Q: What does HSEsol give for cubic MgH₂ (magnesium dihydride) (Pa3̄)?
A: The total magnetic moment per atom is 0.0 Bohr magnetons per atom.

Q: What does r2SCAN with spin-orbit coupling give for FeNiP6 (C2/m)?
A: The E_inv (r2SCAN, negative for inverted bands) is -0.55 eV.